Calculated properties

Crystal; Space group; Theory; Result
La₄Ni₂N; C2/m; r²SCAN; "ε_1 at 633 nm 0.27; dielectric loss factor ε″ at 633 nm wavelength 17"
Sr₂CeN₂Cl₂; I4/mmm; r²SCAN; E(VB) − E(VB−1) 0.00 eV
CaTi₂Rh₂; I4/mmm; r²SCAN; volume 19 A^3/atom
CaCo(SeO4)2; R-3; r2SCAN+U shifted to the HSE06 gap; "energy at which direct absorption first reaches 1 per micrometre 5.14 eV; theoretical absorption onset relative to the band gap 0.95 eV; energy at which direct absorption first reaches 10 per micrometre 5.72 eV; coefficient of direct absorption for 589 nm light 0.00 per μm; η_max of an ideal 0.5 μm thick solar cell (direct transitions only) 0.0 %"
Pd₅Pt₂Cu; Immm; r²SCAN; "C44 84.5 GPa; C55 85.3 GPa; C66 41.6 GPa"
MnIrGe2; C2/m; r²SCAN; worst-axis ρ_0λ 43.8 ×10⁻¹⁶ Ω m²
Co₃Rh₂Ir₄; C2/m; r²SCAN; "n(Co 3d) per atom summed over filled states 7.6; centre of gravity of the occupied Co 3d states with respect to the Fermi energy -2.79 eV; n(Rh 4d) per atom summed over filled states 8.2; centre of gravity of the occupied Rh 4d states with respect to the Fermi energy -3.17 eV; n(Ir 5d) per atom summed over filled states 7.9; centre of gravity of the occupied Ir 5d states with respect to the Fermi energy -3.69 eV"
La2Sc2Si2C; I4/mmm; r²SCAN; "imaginary part of the interband dielectric function at 0.5 eV 17; imaginary part of the interband dielectric function at 0.75 eV 18; imaginary part of the interband dielectric function at 1 eV 16; imaginary part of the interband dielectric function at 1.25 eV 23; imaginary part of the interband dielectric function at 1.5 eV 26; imaginary part of the interband dielectric function at 2 eV 13"
LaPdPtIn; P-6m2; r²SCAN; "d_NN(Pt–In) 2.76 Å; d_NN(Pd–In) 2.80 Å; d_NN(La–Pt) 3.04 Å; d_NN(La–Pd) 3.11 Å"
Rb2Au2TeSe; Amm2; r2SCAN+rVV10 shifted to the HSE06 gap; "long-wavelength index of refraction 2.26; high-frequency dielectric constant ε_∞ 5.12; n at 589 nm 2.42; optical birefringence (λ → ∞) 0.422; optical birefringence at 589 nm 0.520; energy at which direct absorption first reaches 1 per micrometre 3.08 eV"
SrPd₂AsP; I4/mmm; r²SCAN; "n(Pd 4d) per atom summed over filled states 9.3; centre of gravity of the occupied Pd 4d states with respect to the Fermi energy -3.38 eV; n(As 4s) per atom summed over filled states 1.7; centre of gravity of the occupied As 4s states with respect to the Fermi energy -11.30 eV; n(As 4p) per atom summed over filled states 3.9; centre of gravity of the occupied As 4p states with respect to the Fermi energy -3.39 eV"
Sc₃InAl; Cmcm; r²SCAN; "Al quadrupolar coupling constant C_Q (absolute value) 8.91 MHz; highest pure quadrupole resonance frequency of aluminum 2.67 MHz"